{"compound": "AlCrTa2O8", "space_group": "Cmm2", "method": "PBE0", "computed band gap Eg [eV]": 5.08}
{"compound": "HfTi4Re3Cd2", "space_group": "P4mm", "method": "r²SCAN+rVV10", "remark": "the magnetic order is undecided", "largest local moment [μ_B]": 0.46, "magnetization [T]": 0.09, "abs(P(EF)) [%]": 23, "FM stabilisation energy against the most favourable competing order [meV per magnetic atom]": 0.2}
{"compound": "AgMgZnAlTe4", "space_group": "I-4", "method": "HSE06", "computed band gap Eg [eV]": 2.40}
{"compound": "YBiAlRhO6", "space_group": "P-1", "method": "r2SCAN", "ε_elec from r2SCAN": 5.94}
{"compound": "Y2Be2SiO7", "space_group": "C2/c", "method": "r2SCAN", "magnetic moment [μ_B/atom]": 0.00}
{"compound": "Rh3CuGa6", "space_group": "P3m1", "method": "r2SCAN", "density ρ [g/cc]": 8.56, "energy relative to competing phases [meV/atom]": 38, "E_coh [eV/atom]": 4.21, "N(EF) [per eV per atom]": 0.36}
{"compound": "Ti6Ru8Sb3", "space_group": "P3m1", "method": "r2SCAN", "formation energy per atom [eV/atom]": -0.68}
{"compound": "KTi3Sb4Te", "space_group": "P6/mmm", "method": "r²SCAN+rVV10", "bulk modulus B [GPa]": 34}